First-principles data

We ran HISS on the trigonal Rb2AgRhCl6 (10-10) surface (P-3m1, no. 164) (12.0 Å thin film) and found that its EA is 2.95 eV.
When zinc replacing silver (Zn_Ag) in tetragonal AgAlSiSe4 (I-4, no. 82) (site fraction 1/5) is calculated with PBEsol, the energy of substitution is 0.71 eV.
When tantalum replacing platinum (Ta_Pt) in Cu3Au-type VPt3 (site fraction 1/24) is calculated with r2SCAN, the energy of substitution is -0.43 eV.
We ran HSE06 on chlorine replacing selenium (Cl_Se) in trigonal MgPb2S2Se (P3m1, no. 156) (site fraction 1/4) and found that its computed widest band gap in the vicinity of the Fermi level is 0.557 eV and its computed E_gap (HOMO-LUMO) is 0.000 eV.
We ran r2SCAN on the (010) surface of HfNb3C2N2 (Cm) (7.7 Å film) and found that its E_surf is 3.04 J m-2.
When the trigonal NiCu3Al6 (11-20) surface (P3m1, no. 156) (6.1 Å thin film) is calculated with r2SCAN, the density of electronic states g(E) within roughly 0.2 eV on either side of the Fermi level is 0.328 states/eV per atom.
We ran PET-OMat-S (machine-learned potential) on iodine replacing bromine (I_Br) in tetragonal Cs2PbGeBr6 (I4/mmm, no. 139) (site fraction 1/18) and found that its energy of substitution is 0.54 eV.
When the tetragonal NiAu (110) surface (P4/nmm, no. 129) (8.0 Å thin film) is calculated with HSE06 (remark: doubtful: the cells may be in different spin or electronic states, so their differences needn't come from the stated change), the density of electronic states g(E) within roughly 0.2 eV on either side of the Fermi level is 0.243 states/eV per atom, the spin polarisation near the Fermi level is 6.71 % and the largest atomic spin magnetic moment is 0.994 Bohr magnetons.
We ran r2SCAN+SOC on the tetragonal Sr2Pd2Ag (100) surface (P4/mbm, no. 127) (11.1 Å thin film) and found that its density of electronic states g(E) within roughly 0.2 eV on either side of the Fermi level is 0.382 states/eV per atom.
We ran HSEsol+SOC on the monoclinic LuBiO4 (010) surface (C2/c, no. 15) (5.5 Å thin film) and found that its EA is 5.36 eV.
We ran PBEsol on B substituting for Cu (site 1 of 2) in Cu3Nb2O8 (P-1) (1 in 6) (remark: not the ground state) and found that its density of electronic states g(E) within roughly 0.4 eV on either side of the Fermi level is 0.255 states/eV per atom, its spin polarisation near the Fermi level is -41.64 %, its cell spin magnetic moment is 3.996 Bohr magnetons and its largest atomic spin magnetic moment is 0.579 Bohr magnetons.
When cubic niobium monoxide (NbO) (Pm-3m, no. 221) is calculated with r2SCAN+rVV10, the density of electronic states g(E) within roughly 0.4 eV on either side of the Fermi level is 0.367 states/eV per atom.
When the (010) surface of PdTeSe (P21/m) (5.9 Å film) is calculated with PBEsol, the E_surf is 0.73 J m-2.
We ran PBEsol on lithium replacing copper (Li_Cu) in monoclinic KH3Cu2S2O10 (C2/m, no. 12) (site fraction 1/4) (remark: doubtful) and found that its energy of substitution is -2.82 eV.
When the monoclinic CuBSSe (010) surface (Cc, no. 9) (3.6 Å thin film) is calculated with HSE06+BSE, the binding energy of the first direct exciton is 1.331 eV and the lowest dipole-allowed exciton energy is 1.997 eV.
When a sheet of CaFAt is calculated with r2SCAN, the E_vac − E_VBM is 6.04 eV.